Computed values

* tetragonal BiCa$_2$I (space group P4/mmm, #123): PET-OMat-S (machine-learned potential) bulk modulus K 28 GPa
* trigonal AcLi$_3$Sb$_2$ (space group P$\bar{3}$m1, #164): DFT (r2SCAN) enthalpy of formation -1.04 eV per atom
* monoclinic CdZn$_2$Au$_8$ (space group C2/m, #12): MACE-MPA-0 (machine-learned potential) bulk modulus K 112 GPa
* orthorhombic Zn$_3$Mg$_2$S$_5$ (space group Imm2, #44), under uniaxial strain of +0.5% in the [010] direction: DFT (PBEsol) atomic volume 20.5 A^3/atom
* cubic Zr$_2$La$_2$S$_7$ (space group Fd$\bar{3}$m, #227): DFT (r2SCAN) bulk modulus K 80 GPa
* rhombohedral GeBiSe$_3$ (space group R$\bar{3}$, #148): optPBE-vdW calculated bandgap 0.33 eV
* orthorhombic RhCo$_3$Ir$_2$ (space group Pmm2, #25): DFT (r2SCAN) (remark: doubtful: two programs disagree under PBEsol) total magnetic moment per atom 1.16 μB per atom
* rhombohedral CuLuO$_2$ (space group R$\bar{3}$m, #166): DFT (PBEsol) enthalpy of formation -2.35 eV per atom
* cubic Tl$_3$Pu (space group Pm$\bar{3}$m, #221), biaxial ε$_∥$ = +4.5%, (111) plane: hybrid DFT (HSE06) calculated bandgap 0.00 eV
* tetragonal Au$_5$MgP (space group P4/mmm, #123): optB86b-vdW (remark: doubtful: it includes the strain energy of another functional's geometry) enthalpy of formation -0.13 eV per atom
* rhombohedral Be$_2$Sn$_3$Se$_4$Te (space group R3m, #160): PET-OMat-S (machine-learned potential) (remark: without LO-TO splitting) ω$_{max}$(Γ) 468 cm⁻¹
* rhombohedral Cr$_2$MnGeS$_6$ (space group R3, #146), R3-type order, 38% pairs of dissimilar atoms: DFT (r2SCAN) electronic DOS in a window of about ±0.4 eV centered on the Fermi energy 0.291 states/eV per atom, near-E$_F$ spin polarization 47.91 %, maximum spin magnetic moment on a single atom 4.259 μB, energy measured from that of the R3 ordering with an unlike-pair fraction of 100% 1.360 meV per atom
* tetragonal Zn$_4$SnSe$_5$ (space group I$\bar{4}$m2, #119): hybrid DFT (HSE06) enthalpy of formation -0.68 eV per atom
* TiTa2NiSi4 (space group Pm): DFT (PBEsol) average distance from the Ta site to its first coordination shell 2.862 Å
* WTa5Ti2 (space group P-4m2): DFT (r2SCAN) bulk modulus K 196 GPa
* orthorhombic TeO$_2$ (space group Ima2, #46): rev-vdW-DF2 m$_e$* 0.45 m_e